Computed values

According to optB88-vdW//rev-vdW-DF2, Rh(CH3C(O)CHC(CH2)O)(acac)(ads) → Rh(acac)(ads) + CH3C(O)CHC(CH2)O(ads) on Rh(100) (acac: acetylacetonate) (remark: this method puts whole depositions too far uphill) has an energy of reaction with all species adsorbed separately of -0.09 eV.